[r2SCAN + defect scattering theory] NiSi2 in Fm-3m, No. 225, Cl interstitial (remark: not checked against measurements; the real crystal may never be dilute in its defects; a host atom left its site as it relaxed; may depend on the cell's size): Δρ_0/c in the dilute limit = 29.4 μΩ cm per at.%
[HSE06 ΔSCF on r2SCAN+rVV10 geometries] amorphous Al2O3 with a surface OH density of 7.2 nm⁻², surface O atom (bonded to 2 Al; accepting an H bond from O; 2.5 Å below the surface's top heavy atom) (remark: one small patch, and a learned potential made the glass; the surface is metastable, as it has a lower form): O 1s CEBE (vs. vacuum, calibrated to one measured line) = 535.78 eV, E_B(O 1s) − E_B(substrate O 1s) = -0.21 eV
[optB88-vdW on rev-vdW-DF2 geometries] bare (0001)-oriented ruthenium surface, ordered monolayer of the sulfonic acid C8H18O3S (R-SO3H → RSO3* + ½ H2, R = octyl) (remark: this kind of calculation missed its lab check): molecular areal density of lowest energy per molecule (candidates 3.17, 3.97 and 4.54) = 4.54 molecules/nm²
[r2SCAN+rVV10 on rescaled r2SCAN geometries] WSi2 in I4/mmm, No. 139, B bound to the Si vacancy, B coordinated by 5 Si and 5 W (remark: not checked against measurements): ZPE-uncorrected E_bind(B_i–vacancy) with attraction taken as positive = 3.34 eV, E_b(B–vacancy) for interstitial B (positive = bound, incl. r²SCAN ZPE) = 3.40 eV
[optB88-vdW//rev-vdW-DF2] reaction Co(CH2CHCH2)(CO)3(g) + 4 SiH3Cl(g) → CoSi2(s) + CH3CHCH2(g) + 2 SiCl2(g) + 3 CO(g) + 11/2 H2(g) (remark: this method missed its lab check, putting depositions too far uphill): ΔE_elec of reaction = 3.13 eV, reaction free energy at 200 °C with each gas at 1 bar = -1.19 eV, reaction free energy at 300 °C with each gas at 1 bar = -2.01 eV, reaction free energy at 400 °C with each gas at 1 bar = -2.83 eV
[LDA on PBEsol geometries] TiSi2 in Cmcm, No. 63, vacancies created by randomly removing Si atoms, 18% of Si sites, equivalent to 12.1 per 100 total lattice sites: N(E_F) = 0.58 states/(eV atom)
[r2SCAN] BN in F-43m, No. 216, Ni dopant on a B site: Bader charge of the Ni atom in charge state +2 = 1.15 e, Bader charge of the Ni atom in charge state +1 = 1.15 e, Bader charge of the Ni atom in charge state 0 = 1.15 e, Bader charge of the Ni atom in charge state -1 = 0.98 e, Bader charge of the Ni atom in charge state -2 = 0.66 e
[transition-state theory on rev-vdW-DF2//r2SCAN+rVV10] W (110), bare, reaction [C2H3O2]* + MoOCl4 → Cl* + [C2H3O2]MoOCl3* at a full inhibitor layer of acetic acid (bound by AcOH → C2H3O2* + ½ H2; 7.4 per nm²), at a gas pressure of 10 Pa, in a 1.48 nm² simulation cell (remark: not checked against measurements; each molecule is taken to wait as the bound ion; from a constrained structure, not a true saddle; its electronic state is in doubt; the adsorbed precursor is ionized, so this holds only at about one per cell; with estimated vibrations): decadic logarithm of the rate coefficient in s⁻¹ for reaction out of the adsorbed state at 400 °C = -21.0
[r2SCAN] C at the Mo Σ3 (112) symmetric tilt GB with [1-10] tilt axis (bcc), solute concentration at the boundary of 1 atom/0.73 nm² (remark: not checked against measurements): free-surface segregation energy from an interstitial site in bulk Mo (negative if bound), solute left where the cleavage finds it = -1.30 eV
[HISS] Cl_O in a-InGaZnO4 (cooling rate 270 K/ps), O site with d(O–Ga) = 1.83 Å, d(O–Zn) = 2.02 Å and d(O–In) = 2.14, 2.21 Å in the defect-free cell, ε_F at CBM, μ = ½E(Cl2) and ½E(O2) (remark: a learned potential made the glass; not checked against measurements; one site in one model; includes a lasting rearrangement of the glass): charged-state formation energy (q = -1) = 3.82 eV
[transition-state theory with Eckart tunneling on PW6B95-D3(BJ)//ωB97X-D3(BJ)] gas-phase silylation Ti(N(CH3)2)3Cp + SiH4 → Ti(N(CH3)2)2(SiH3)Cp + HN(CH3)2 (remark: not checked against measurements): log₁₀[k_∞(100 °C)/(cm³ molec⁻¹ s⁻¹)] = -30.2, log₁₀[k_∞(200 °C)/(cm³ molec⁻¹ s⁻¹)] = -26.7, log₁₀[k_∞(300 °C)/(cm³ molec⁻¹ s⁻¹)] = -24.4, log₁₀[k_∞(400 °C)/(cm³ molec⁻¹ s⁻¹)] = -22.7
[r2SCAN + T-matrix and Boltzmann transport] zinc blende BP in F-43m, No. 216, C dopant on a B site, neutral charge state, 1 unpaired electron, defect concentration 1 × 10²⁰ cm⁻³ (remark: this method missed its lab check; leaves out scattering by the defect's spin or reorientation; sensitive to a small gap between the defect's levels): mean phonon relaxation rate due to defect scattering at 1.5 THz = 0.0077 ns⁻¹, mean phonon relaxation rate due to defect scattering at 2 THz = 0.025 ns⁻¹, mean phonon relaxation rate due to defect scattering at 3 THz = 0.13 ns⁻¹, mean phonon relaxation rate due to defect scattering at 4 THz = 0.43 ns⁻¹, mean phonon relaxation rate due to defect scattering at 6 THz = 2.9 ns⁻¹, mean phonon relaxation rate due to defect scattering at 8 THz = 9.9 ns⁻¹
[r2SCAN on r2SCAN+rVV10 geometries] α-cristobalite SiO2(101) with 4.9 single silanols per nm², Mo atom (in C5MoO5; bonded to 5 C, and to O of the surface) of the adsorbed product of the step Mo(CO)6 → Mo(CO)5* + CO, coverage 0.61 per nm² (remark: the product may have lower forms): ground-state Bader charge of Mo = 1.41 e, Q_Bader of Mo (final state, incl. core-hole charge) = 1.16 e, core-hole-induced increase in the adsorbate's Bader electron count (overestimates CT) = 0.09
[r2SCAN+rVV10] La-substituted polar orthorhombic Hf0.5Zr0.5O2 with La on 6.25% of cation sites and 1.56% of the O sites vacant to compensate it, (111) film, +2% epitaxial strain, one Hf15Zr15La2O63 SQS supercell: Z*(La), mean = 4.27 e, Z*(Hf), mean = 5.23 e, Z*(Zr), mean = 5.29 e, Z*(O), mean = -2.64 e
[RPBE on rescaled r2SCAN geometries] WC in P-6m2, No. 187, free-standing (10-10) slab, 1.26 nm thick,, 10 atomic layers thick, inequivalent surfaces, C termination on top (remark: this method missed its lab check on elements' work functions): WF (avg. of top and bottom faces) = 5.19 eV
[PBE0-D3(BJ)//ωB97X-D3(BJ)] gas-phase ion-pair formation e⁻ + TaMeCl → TaCl⁺ + CH3⁻ + e⁻ (remark: not checked against measurements; a ground state's spin is unsure): reaction threshold energy from thermochemistry at 0 K = 10.54 eV
[RPBE-D3//r2SCAN+rVV10] trisilylamine adsorbed on hydroxylated anatase TiO2(001), with 4.7 terminal OH per nm², intact molecule, surface coverage 0.78 nm^-2 (remark: not checked against measurements; the real surface's reconstruction is left out): binding energy to the surface (negative if bound) = -0.35 eV
[HSE06 (relaxed in HSE06)] single N-for-O substitution in an amorphous oxide with cation composition In:Ga:Zn = 1:3:2, E_F at the CB minimum, chemical potentials set to half the N2 and O2 energies, oxygen site previously 1.84 Å from Ga, 1.88 Å from Zn and 2.22 Å from In (remark: a learned potential made the glass; not checked against measurements, and a related check on crystals missed; one site in one model): charged-state formation energy (q = +1) = 6.25 eV, charged-state formation energy (q = -1) = 3.06 eV
[r2SCAN-D4//ωB97X-D3(BJ)] gas-phase dissociative electron attachment e⁻ + Mo(NtBu)(NMe2) → Mo(NMe2) + NtBu⁻ (remark: not checked against measurements): reaction threshold energy from thermochemistry at 0 K = 4.33 eV
[harmonic transition-state theory on rev-vdW-DF2] dissociation of adsorbed CH2C(O)O into adsorbed CHC(O)O and H on Rh(111) (remark: this method missed its lab check on barriers): 200 °C forward rate constant, log10(k/s⁻¹) = 6.3, 300 °C forward rate constant, log10(k/s⁻¹) = 7.6, 400 °C forward rate constant, log10(k/s⁻¹) = 8.5, log10 of the reverse rate coefficient in s⁻¹ per surface site at 300 °C, for unit coverages of the reacting species = 8.1
[ωB97M-V//PBE0-D3(BJ)] gas-phase reaction Zn(OEt)2 → ZnH(OEt) + MeCHO (remark: not checked against measurements): reaction enthalpy change, ΔH_rxn (298 K) = 75.3 kJ/mol, Gibbs free energy of reaction at 298 K and 1 bar = 23 kJ/mol, Gibbs free energy of reaction at 500 K and 1 bar = -14 kJ/mol, Gibbs free energy of reaction at 700 K and 1 bar = -52 kJ/mol
[PBEsol] Mg-Si co-doped wurtzite AlN with 16.7% Mg and 16.7% Si on the cation sites, (0001) film, -2% epitaxial strain, one Al32Mg8Si8N48 SQS supercell (remark: not checked against measurements): c-axis longitudinal acoustic velocity with piezoelectric stiffening = 10.86 km/s
[transition-state theory on rev-vdW-DF2//r2SCAN+rVV10] Ir(111) with 8.8×10¹⁴ O/cm² on its terrace, etch step *IrO + *O → IrO2(g) (the Ir is an adatom, and takes O from the terrace), surface area of 1.02 nm² per cell (remark: not checked against measurements; a higher saddle may lie on the way; the products lie above the transition state): log10 of the rate constant of the barrier-crossing step at 25 °C, with k in s⁻¹ = 9.2, log10 of the rate constant of the barrier-crossing step at 250 °C, with k in s⁻¹ = 10.7, log10 of the rate constant of the barrier-crossing step at 600 °C, with k in s⁻¹ = 11.6
[transition-state theory on HSE06-D3(BJ)//r2SCAN+rVV10] amorphous Si3N4 with surface densities of 4.3 NH2 and 4.3 NH per nm², reaction [C5H7O2]* + Ru(C6H6)(chd) → [C5H7O2]Ru(C6H6)* + chd (Ru(C6H6)(chd) = (benzene)(1,3-cyclohexadiene)ruthenium) at a full inhibitor layer of acetylacetone (enol) (bound by Hacac + NH2* → C5H7O2* + NH3; 3.4 per nm²), less one molecule per cell,, at a gas pressure of 10 Pa, in a 1.16 nm² simulation cell (remark: not checked against measurements; from a constrained structure, not a true saddle; its edge-sharing tetrahedra may be unusually reactive; one patch of a glass that a learned potential made; the slab has a lower form; the true top may be higher; with estimated vibrations): common logarithm of the net per-site reaction rate in s⁻¹ at 150 °C, competition from other reactions ignored = -28.2, common logarithm of the net per-site reaction rate in s⁻¹ at 250 °C, competition from other reactions ignored = -22.9, common logarithm of the net per-site reaction rate in s⁻¹ at 350 °C, competition from other reactions ignored = -19.4
[r2SCAN] Cd in P63/mmc, No. 194, (0001) I2 intrinsic stacking fault (remark: not checked against measurements): fault energy per unit area = 62.6 mJ/m², unrelaxed fault energy = 61.8 mJ/m²
[r2SCAN+rVV10] Pca2₁ HfO2 with 6.25% Nb on cation sites and 3.12% N on anion sites, fully relaxed, one Hf30Nb2O62N2 SQS, uniform switching through the tetragonal P4_2/nmc structure (remark: this method missed its lab check; the tetragonal structure is distorted; real films switch at far lower fields): ideal coercive field from the steepest point of the switching energy profile, forward = 17.1 MV/cm, backward intrinsic coercive field (maximum-slope estimate from the switching path) = 19.8 MV/cm
[RPBE ΔSCF on r2SCAN+rVV10 geometries] bare RuAl(110), O atom (in CO; bonded to C; one of 2 alike) of reacted dicobalt hexacarbonyl tert-butylacetylene (split into C10H9Co2O4 (on Al and Ru), 2 × CO (on Ru) and H (on Ru)), coverage 1.00 per nm² (remark: its lab check passed, but had no case like this; other products may be lower): Fermi-referenced O 1s XPS binding energy calibrated to a single measured peak = 531.58 eV
[r2SCAN with semicore states] indium gallium oxide (amorphous, 1 In per 1 Ga), Ga atom (bonded to 5 O at 1.87 to 2.06 Å), pristine, quenched model 1 (remark: such values missed their lab check; a learned potential made the glass): gallium-71 quadrupolar coupling C_Q = 14.4 MHz
[scalar-relativistic LDA] V–Hf pair (neutral atoms, isolated), head-on approach along the lowest potential curve found, at the stated c.m. energy (remark: not checked against measurements): distance of closest approach r_0 at E = 300 eV = 0.829 Å, distance of closest approach r_0 at E = 1000 eV = 0.618 Å, distance of closest approach r_0 at E = 3000 eV = 0.4447 Å
[HSE06] HfO2:Al,Ta (3.12 and 3.12 cat%, respectively) in the monoclinic P21/c phase, stress-free, Hf30AlTaO64 SQS supercell, one configuration (remark: not checked against measurements): shortest pseudocubic lattice parameter = 5.111 Å, pseudocubic lattice parameter b_pc, with a_pc ≤ b_pc ≤ c_pc = 5.147 Å, pseudocubic long-axis length = 5.300 Å
[dielectric-dependent range-separated hybrid r2SCAN] K adatom on free-standing monolayer 2H-MoSe2 (remark: depends on the cell's size; such values missed their lab check): (+/0) defect level above the top of the valence band = 1.78 eV, (+/0) defect level below the bottom of the conduction band = 0.66 eV, (+1/0) transition level referenced to vacuum = -4.21 eV
[RPBE on rescaled rev-vdW-DF2 geometries] C_Ta defect at a depth of 0.9 Å in N-terminated ε-TaN(10-11), C shifts off the site during geometry optimization (remark: the same calculation in rev-vdW-DF2 missed its lab check on pure metals; a host atom moved far off its site): substitution energy of C for Ta (C referenced to gas-phase CH4 minus 2 H2, Ta to solid Ta) = 4.15 eV, impurity segregation energy, E(this site) − E(same site type 3.3 Å deep) = -2.41 eV